First-principles data

- rs-Al0.75Sc0.25N doped with 4.17 cation% Si and 4.17 anion% C, fully relaxed Al34Sc12Si2C2N46 supercell, one special quasi-random structure: r2SCAN+rVV10 (remark: not checked against measurements) lattice constant a 4.175 Å
- aqueous conversion of [Ta(C6H12NO3)(OH)2] (distorted octahedral, singlet, ligand bound by 3 alcohol O and 1 amine N) to [Ta(C6H12NO3)(OH)2(H2O)] (pentagonal bipyramidal, singlet, ligand bound by 3 alcohol O and 1 amine N), balanced by liquid water; ligand, in any protonation state: triethanolamine: r2SCAN-D4/SMD//B3LYP-D4 with no outer waters (remark: not checked against measurements) change in standard Gibbs free energy at 25 °C 23.8 kJ mol⁻¹
- polar orthorhombic (Pca21) ZrO2 with Zn on 3.12% of the cation sites and compensating vacancies on 1.56% of the O sites, clamped to the polar phase's (111) plane at -2% biaxial strain, in its own lowest orientation, one quasi-random Zr31ZnO63 cell: DFT (LDA) (remark: not checked against measurements) energy relative to the polar orthorhombic Pca2_1 film 0.0 meV per formula unit
- vdW heterojunction of 1L MgCl2 on 1L ZrS2 with antiparallel AbC-BaC stacking order, site letters run upward, cations lowercase and anions uppercase, layers constrained to equal in-plane lattice constants: optB86b-vdW (remark: not checked against measurements) valence-band maximum (VBM) vs. vacuum above the slab -6.460 eV, conduction-band minimum (CBM) measured from the upper-surface vacuum level -5.387 eV
- surface reaction Al(CH3)I* → Al(CH3)* + I* over η2-CuAl(001) (Al/Cu termination, b < c < a setting): RPBE//rev-vdW-DF2 (remark: the saddle has no imaginary mode on a rigid slab) activation barrier relative to the adsorbed reactant 0.24 eV
- reaction Co(iPr-amd)2(g) + 3 SiH2I2(g) → CoSi2(s) + 2 HiPr-amd(g) + SiI2(g) + 4 HI(g), HiPr-amd: N,N'-diisopropylacetamidine, iPr-amd: N,N'-diisopropylacetamidinate: rev-vdW-DF2 (remark: this method missed its lab check, putting depositions too far uphill) ZPE-uncorrected reaction energy (electronic energies only) 0.25 eV, ΔrG at 200 °C, pi = 1 bar for every gas -1.82 eV, ΔrG at 300 °C, pi = 1 bar for every gas -2.24 eV, ΔrG at 400 °C, pi = 1 bar for every gas -2.66 eV
- P substituting for Sc at the coincidence interface of Al3Sc(111) with Ti(0001), one solute atom per 0.87 nm², matched at 1:4 surface cells, rotated by 0°, Ti strained by -1.6% and -1.6%: RPBE (remark: the same calculation in r2SCAN missed its lab check; an idealized interface, with no sites tried inside the Ti; the conductor would break within itself first) Rice-Wang embrittlement energy per solute atom, signed negative for embrittlers and positive for cohesion enhancers, solute ending up on the Al3Sc fracture surface 0.99 eV
- In-Ga-Zn oxide (amorphous, 1:3:6 metal atomic ratio), O atom (bonded to 1 In and 3 Zn; 2.78 Å from the defect) at an O vacancy holding one H (charge +1; as H on metal; the missing O was bonded to 1 Ga and 3 Zn; nearest metals Ga at 1.8 Å, Zn at 2.0 Å, Zn at 2.3 Å, Zn at 2.8 Å and Ga at 3.4 Å): LAK on r2SCAN geometries (remark: such values missed their lab check; a learned potential made the glass) oxygen-17 quadrupolar coupling C_Q -1.53 MHz
- monoclinic HfO2 (space group P21/c), C on O's site next to Mg on Hf's site, charge +1, spin 1/2, on the O site with 3 Hf at a mean 2.08 Å, about C1 symmetry, nucleus: O with 1 C at 1.41 Å, 2 Hf at 2.22 to 2.42 Å and 1 Mg at 2.34 Å, 1.41 Å from the atom with the most spin: hybrid DFT (HSE06) p-orbital spin population in the atom's PAW sphere 0.088 electrons
- (101) surface of α-cristobalite SiO2 with 4.9 Q³ silanols per nm², reaction Ge-O-H* + TiCl4 → Ge-O-TiCl3* + HCl (next cycle's ligand exchange; following O-H* + GeCl4 → O-GeCl3* + HCl and then O-GeCl3* + H2O → O-GeCl2(OH)* + HCl and then O-GeCl2(OH)* + H2O → O-GeCl(OH)2* + HCl and then O-GeCl(OH)2* + H2O → O-Ge(OH)3* + HCl; the grafted Ge is bonded to one O of the surface), 1.63 nm² supercell: transition-state theory on HSE06-D3(BJ)//r2SCAN+rVV10 with a CCSD(T) cluster correction (remark: r2SCAN+rVV10 missed its lab check on barriers) decadic logarithm of the rate of passage over the barrier (s⁻¹ per empty site) starting from gas at 1 Torr and 100 °C 2.4, decadic logarithm of the rate of passage over the barrier (s⁻¹ per empty site) starting from gas at 1 Torr and 200 °C 2.3, decadic logarithm of the rate of passage over the barrier (s⁻¹ per empty site) starting from gas at 1 Torr and 300 °C 2.2, decadic logarithm of the rate of passage over the barrier (s⁻¹ per empty site) starting from gas at 1 Torr and 400 °C 2.1, base-10 logarithm of the forward reaction rate constant (s⁻¹) from the adsorbed complex at 100 °C 3.5, base-10 logarithm of the forward reaction rate constant (s⁻¹) from the adsorbed complex at 200 °C 5.5
- Al(CH3)3I adsorbed on the Al/Cu-terminated (101) surface of θ-CuAl2: r2SCAN+rVV10//rev-vdW-DF2 (remark: the same calculation in rev-vdW-DF2 missed its lab check) E_f (vs. Al(s), CH4(g), HI(g), H2(g)) -0.28 eV
- 4H-SiC (space group P63mc), Ga on Si's site next to Ga on Si's site, 4H polytype, charge -1, spin 1/2, on the hexagonal site of Si and the hexagonal site of Si, about Cs symmetry, nucleus: Si with 4 C at 1.82 to 1.90 Å, 1.82 Å from the atom with the most spin: hybrid DFT (HSE06) net spin within the atom's Voronoi cell 0.002 electrons, local s-channel spin population (PAW-sphere projection) -0.003 electrons, p-orbital spin population in the atom's PAW sphere -0.006 electrons, integrated d spin density inside the atomic PAW sphere 0.008 electrons
- Co interstitial inside the layer of free-standing monolayer 1T-HfS2: rev-vdW-DF2 (remark: the same atoms are lower as another defect; not checked against measurements) binding energy of the free neutral atom to the sheet (positive if bound) 3.93 eV
- a shorted capacitor of wurtzite Al0.67Sc0.33N (0001) between Mo(110) electrodes, 8 cation planes thick, ordered alloy with zigzag chains of the rarer cation, bcc Mo strained to fit the film, single domain, with 1/3 O added for each outermost cation at its top interface, polarized away from the top interface: PBEsol with a finer k-mesh on r2SCAN+rVV10 geometries (remark: not checked against measurements; an interface reacted; includes any change in the interface's reconstruction) formation energy of the O-rich interface from the stoichiometric one, referenced to O2 at 0 K without correction -3.25 eV per O added
- β-Ga2O3 (space group C2/m), Au on Ga's site, on the Ga site with 6 O neighbours at a mean 2.00 Å, net spin 1 μB at charge -1 and 0 μB at charge -2: HISS (remark: it has rearranged away from the named sites; one vibration describes it poorly; the host also self-traps holes; such values missed their lab check) spectral width of the emission at T = 0 K (h⁺ capture, initial q = -2) 0.41 eV
- tetragonal perovskite BTO, Ag_Ti center: DFT (r2SCAN) (remark: the perfect host is probably unstable at 0 K; this charge state isn't settled) dNN(Ag–O) at q = -1 2.02 Å, off-centre displacement of the Ag atom at charge -1 0.11 Å